r2SCAN+rVV10 run on antipolar orthorhombic (Pbca) Hf0.5Zr0.5O2 with Ge on 25% of the cation sites, stress-free, one quasi-random Hf12Zr12Ge8O64 cell finished: V/N_cation = 32.52 Å3
HSE06 on r2SCAN geometries run on amorphous indium zinc oxide with an atomic In:Zn ratio of 1:1, In atom (bonded to 6 O at 2.08 to 2.41 Å), quenched structure 4, no defects (remark: such values missed their lab check, which had only other elements; a learned potential made the glass) finished: quadrupole coupling constant C_Q of ¹¹⁵In = 254 MHz
transition-state theory on ωB97M-V//r2SCAN+rVV10 run on amorphous HfO2 with 6.7 OH/nm², reaction O-H* + Ru(C6H6)(chd) → O-Ru(C6H6)(chd·H)* (Ru(C6H6)(chd) = (benzene)(1,3-cyclohexadiene)ruthenium), cell footprint 1.19 nm², gas pressure set to 10 Pa (remark: r2SCAN+rVV10 missed its lab check on sticking probabilities; a lower path may exist; one patch of a glass that a learned potential made) finished: Arrhenius activation energy at 250 °C, relative to the adsorbed state = 1.23 eV, log10 k_fwd (k_fwd in s⁻¹, adsorbed reactant) at 250 °C = -0.3, decadic logarithm of the reverse reaction rate constant, k in s⁻¹, at 250 °C = 7.4, log10 of the site-normalised forward rate (s⁻¹) at 250 °C, reverse step neglected = -1.6
HSE06 on r2SCAN geometries run on amorphous indium zinc oxide with an atomic In:Zn ratio of 2:1, O atom (bonded to 3 In; 2.91 Å from the defect) at an O vacancy holding one H (charge -1; as H on metal; the missing O was bonded to 3 In; nearest metals In at 1.5 Å, In at 2.1 Å, In at 2.4 Å, Zn at 2.4 Å and In at 3.6 Å) (remark: such values missed their lab check; a learned potential made the glass; it may ionize in a larger cell; metals trap two of the electrons, and in HSE06 such forms are almost never as stable as charge +1; includes a lasting rearrangement of the glass) finished: oxygen-17 quadrupolar coupling C_Q = 5.70 MHz
DFT (PBEsol) run on polar Pca2₁ phase of ZrO2 with 3.12 cat.% Mg and compensating vacancies on 1.56% of O sites, ε_biax = -3%, (001) film, one Zr31MgO63 SQS, monodomain, axes: 1 long, 3 along P (P = 0 in fluorite) (remark: not checked against measurements) finished: stiffness coefficient C11 = 430 GPa, stiffness coefficient C22 = 366 GPa, stiffness coefficient C33 = 405 GPa, stiffness coefficient C23 = 158 GPa, stiffness coefficient C13 = 142 GPa, stiffness coefficient C12 = 212 GPa
RPBE run on interstitial C at the Σ5 (310)[001] symmetric tilt grain boundary in fluorite NiSi2, one solute atom per 0.92 nm² (remark: not checked against measurements; the fracture surfaces are metastable; the cut leaves faces that lie above the crystal's plain ones) finished: free-surface minus interface segregation energy per solute atom (Rice-Wang, negative = embrittling), with the most stable site on either fracture surface = -0.11 eV
DFT (r2SCAN) run on Ta (tantalum) (Im-3m, cubic), interstitial Ni diffusion (remark: not checked against measurements; activation energies built on it missed their lab check) finished: 3D migration barrier = 0.07 eV
r2SCAN+rVV10 run on (0001) surface of β-Si3N4 covered with NH2 (6.0 nm⁻²) and NH (6.0 nm⁻²), reaction N-H* + SiH2Cl2 → N-SiHCl2* + H2 (first ligand exchange), slab area 1.50 nm² per cell (remark: other bonds change too) finished: product bond length r(Si–N) for the newly formed bond = 1.67 Å, product bond length r(H–N) for the newly formed bond = 1.03 Å
scalar-relativistic r2SCAN run on free pair of neutral oxygen and bismuth atoms, lowest electronic state found, interaction energy divided by the bare nuclear Coulomb repulsion (remark: not checked against measurements; lacks spin-orbit coupling, which matters here) finished: screening function at r = 1.5 Å = 0.000346, screening function at r = 1.6 Å = -0.000149, screening function at r = 1.8 Å = -0.000637
PBEsol on HSE06 geometries run on As-terminated GaAs(001)/Al2O3 heterostructure, model's 72 O atoms bonded to three Al in the amorphous Al2O3 in a stack (remark: atoms' shifts narrowly missed their lab check; one small model of the interface) finished: mean initial-state ΔBE(O 1s) relative to the a-Al2O3 interior average = 0.09 eV, minimum initial-state O 1s core-level shift relative to the mean line inside the amorphous Al2O3 = -1.17 eV, maximum initial-state O 1s XPS chemical shift, measured from the mean peak position inside the amorphous Al2O3 = 1.03 eV
B2GP-PLYP-D3(BJ)//ωB97X-D3(BJ) run on gas-phase ion-pair formation e⁻ + V(NMe2)4 → V(NMe2)3⁺ + NMe2⁻ + e⁻ (remark: not checked against measurements; spin-contaminated) finished: thermodynamic energy threshold E_thr at 0 K = 8.67 eV
DFT (r2SCAN) run on amorphous mixed oxide of indium, gallium and zinc in the atomic proportions 3:1:1, In atom (bonded to 5 O; to 6 O without the defect; 2.19 Å from the defect) at an O vacancy (charge +2; the missing O was bonded to 3 In; nearest metals In at 2.1 Å, In at 2.2 Å, In at 2.3 Å, In at 3.2 Å and In at 3.3 Å) (remark: not checked against measurements; a learned potential made the glass; without the cell's charged background, about 0.2 eV higher per unit of positive charge; with the core hole its sign may differ) finished: In 1s BE shift (initial state only) vs. mean In BE of the defect-free film = 0.48 eV, In 1s binding energy shift without final-state effects, relative to the same atom in the absence of the defect = 0.68 eV